First-principles data

[LAK on r2SCAN geometries] amorphous 1:1:2 indium-gallium-zinc oxide, O atom (bonded to 1 In and 3 Zn; 3.00 Å from the defect) at an O vacancy (charge +2; the missing O was bonded to 2 In and 2 Zn; nearest metals Zn at 2.3 Å, In at 2.3 Å, In at 2.3 Å, Zn at 2.8 Å and Zn at 3.2 Å) (remark: such values missed their lab check; a learned potential made the glass): C_Q (e²qQ/h) of ¹⁷O = 0.95 MHz
[LAK on r2SCAN geometries] amorphous In-Ga oxide (In:Ga = 1:2), O atom (bonded to 3 Ga; 3.38 Å from the defect) at interstitial H (charge -1; as H on metal; nearest metals Ga at 1.6 Å, Ga at 1.8 Å, Ga at 2.9 Å, Ga at 3.1 Å and In at 3.2 Å) (remark: such values missed their lab check; a learned potential made the glass; usually not the lowest form at this charge; includes a lasting rearrangement of the glass): C_Q (e²qQ/h) of ¹⁷O = 5.82 MHz
[r2SCAN with semicore states] amorphous 2:3:1 indium-gallium-zinc oxide, O atom (bonded to 1 In, 2 Ga and 1 Zn at 1.83 to 2.42 Å), defect-free, quenched sample 7 (remark: such values missed their lab check; a learned potential made the glass): C_Q (e²qQ/h) of ¹⁷O = 4.26 MHz
[r2SCAN with semicore states] amorphous 1:3:6 indium-gallium-zinc oxide, O atom (bonded to 2 Ga and 1 Zn at 1.84 to 2.09 Å), defect-free, quenched sample 7 (remark: such values missed their lab check; a learned potential made the glass): C_Q (e²qQ/h) of ¹⁷O = 5.61 MHz
[HSE06 on r2SCAN geometries] a-InGaO (In:Ga = 3:1), O atom (bonded to 4 In; to 3 In and 1 Ga without the defect; 2.48 Å from the defect) at an O vacancy holding one H (charge +1; as H on metal; the missing O was bonded to 4 In; nearest metals In at 2.2 Å, In at 2.3 Å, In at 2.3 Å, In at 2.4 Å and In at 3.6 Å) (remark: such values missed their lab check; a learned potential made the glass): C_Q (e²qQ/h) of ¹⁷O = 2.89 MHz
[LAK on r2SCAN geometries] amorphous InGaZnO4 cooled from the melt at 3 K/ps, O atom (bonded to 2 In and 2 Zn at 1.92 to 2.21 Å), defect-free, quenched sample 6 (remark: such values missed their lab check; a learned potential made the glass): C_Q (e²qQ/h) of ¹⁷O = 2.24 MHz
[r²SCAN] a-GaZnO (Ga:Zn = 5:1), O atom (bonded to 2 Ga and 1 Zn; 2.70 Å from the defect) at interstitial H (charge +1; as a hydroxyl; nearest metals Ga at 2.3 Å, Ga at 2.8 Å, Ga at 2.9 Å, Zn at 2.9 Å and Ga at 3.1 Å) (remark: such values missed their lab check; a learned potential made the glass): C_Q (e²qQ/h) of ¹⁷O = 5.63 MHz, quadrupole asymmetry parameter η = 0.53
[HSE06 on r2SCAN geometries] a-InGaO (In:Ga = 2:1), O atom (bonded to 3 In and 1 Ga; 3.72 Å from the defect) at interstitial H (charge +1; as a hydroxyl; nearest metals In at 2.3 Å, In at 2.6 Å, In at 2.7 Å, In at 2.7 Å and Ga at 3.0 Å) (remark: such values missed their lab check; a learned potential made the glass; the sign means little, as η is near 1): C_Q (e²qQ/h) of ¹⁷O = 3.20 MHz
[r2SCAN with semicore states] amorphous In-Ga-Zn oxide (In:Ga:Zn = 4:1:1), O atom (bonded to 4 In at 2.11 to 2.53 Å), defect-free, quenched sample 7 (remark: such values missed their lab check; a learned potential made the glass): C_Q (e²qQ/h) of ¹⁷O = 2.70 MHz
[LAK on r2SCAN geometries] a-GaZnO (Ga:Zn = 2:1), O atom (bonded to 2 Ga and 1 Zn; 3.64 Å from the defect) at an O vacancy holding two H (charge 0; as two H on metals; the missing O was bonded to 2 Ga and 1 Zn; nearest metals Ga at 1.7 Å, Zn at 1.8 Å, Ga at 2.1 Å, Ga at 3.0 Å and Ga at 3.3 Å) (remark: such values missed their lab check; a learned potential made the glass): C_Q (e²qQ/h) of ¹⁷O = 4.70 MHz
[HSE06 on r2SCAN geometries] a-InZnO (In:Zn = 5:1), O atom (bonded to 3 In and 1 Zn; 3.27 Å from the defect) at an O vacancy (charge +2; the missing O was bonded to 4 In; nearest metals In at 2.3 Å, In at 2.7 Å, In at 2.7 Å, In at 2.8 Å and In at 3.4 Å) (remark: such values missed their lab check; a learned potential made the glass): C_Q (e²qQ/h) of ¹⁷O = -2.98 MHz
[HSE06 on r2SCAN geometries] a-InGaO (In:Ga = 1:5), O atom (neighbours Ga at 1.93 Å (which has 5 O), Ga at 1.95 Å (5 O), In at 2.08 Å (5 O), Ga at 2.29 Å (5 O); 2.43 Å from the defect) at interstitial H (charge -1; as H on metal; nearest metals Ga at 1.5 Å, In at 2.2 Å, Ga at 2.7 Å, Ga at 3.1 Å and Ga at 3.2 Å) (remark: such values missed their lab check; a learned potential made the glass; usually not the lowest form at this charge): C_Q (e²qQ/h) of ¹⁷O = 3.03 MHz, quadrupole asymmetry parameter η = 0.68